DFT results

With PBE, we obtain for LuY2C6 [I4/mmm] a calculated density of 5.76 g cm⁻³, a signed distance to the hull of all other phases (positive above) of 88 meV/atom, an E_coh of 6.82 eV atom⁻¹ and a DOS(EF) of 0.25 per eV per atom.

With r2SCAN, we obtain for YBiV2O8 [I-4] a maximum electromechanical coupling coefficient k_t² of 0.4 %, a maximum longitudinal piezoelectric strain coefficient of 5.7 pC/N, an e33,max of 0.56 C m⁻², a largest transverse piezoelectric stress coefficient e31,f of a film clamped in plane of 1.07 C m⁻², a highest longitudinal piezoelectric g constant of 16.5 mV m/N and a maximum piezoelectric energy-harvesting FOM (e31,f)²/(ε_0ε_r) of 3.4 GPa.

Calculations on CaGa [Cmcm] with r2SCAN with the coupling to phonons yield an electronic specific heat coefficient γ calculated with r2SCAN of 3.32 mJ/(mol K²).

In experiments on CuSbS2 (Pnma), the band gap is 1.5 eV (approximate). With HSE06, we obtain for CuSbS2 [Cmc21] a theoretical energy gap of 1.00 eV.

With r2SCAN, we obtain for CsLiF2 [C2/c] a calculated density of 4.17 g cm⁻³, a signed distance to the hull of all other phases (positive above) of -5 meV/atom and an E_coh of 4.02 eV atom⁻¹.

With r2SCAN+rVV10, we obtain for Th2FeSi3 [P6/mmm] a calculated density of 8.38 g cm⁻³, a signed distance to the hull of all other phases (positive above) of -20 meV/atom, an E_coh of 6.03 eV atom⁻¹ and a DOS(EF) of 0.40 per eV per atom.

With r2SCAN, for the best-conducting or the mean polarisation, we obtain for TlY2Te6 [I4/mmm] a lowest plasmon energy (best-conducting or mean polarization) of 15.71 eV.

With r2SCAN, we obtain for Na3VO4 [P-43m] (temperature: 300) a Γ_4ph/Γ_total of heat-carrying phonons at room temperature (r2SCAN, BTE) of 11 % and a phonon mean free path at 50% cumulative lattice thermal conductivity at room temperature (BTE, r2SCAN) of 19.0 nm.

Calculations on LuAlF6 [R-3] with r2SCAN+rVV10 yield a static k value of 6.0.

Calculations on HoCuSnCl6 [R-3] with r2SCAN yield a volume per atom of 29.3 Å³ per atom.

Calculations on L10 AgAu with isotropic Eliashberg theory in PBEsol yield a superconducting critical temperature Tc from the isotropic Eliashberg equations of 0.0 K.

Calculations on baddeleyite (ZrO2) with r2SCAN yield a magnetic moment per atom of 0.00 μB/atom.

Calculations on Li2CdGeO4 [I-42m] with HSE06 yield a theoretical direct band gap of 4.11 eV.

With an independent-particle absorption spectrum (r2SCAN, shifted to G0W0's gap), we obtain for Ba2InO3Cl [P4/nmm] an optical birefringence at 285 nm of 0.013, a real refractive index (285 nm) of 2.11 and a theoretical energy of the absorption threshold above the fundamental gap of 0.69 eV.

With r2SCAN, we obtain for TbCuTe2 [P3m1] a formation energy per atom of -1.06 eV atom⁻¹.

In the lab, TeO2 (P41212) shows a cohesive energy of 3.57 eV per atom (heats of formation). In the lab, TeO2 (paratellurite, P41212) shows a density of 6.043 g/cm³ (from unit cell). With r2SCAN+rVV10, we obtain for TeO2 [P-421m] a calculated density of 5.23 g cm⁻³, a signed distance to the hull of all other phases (positive above) of 27 meV/atom and an E_coh of 3.83 eV atom⁻¹.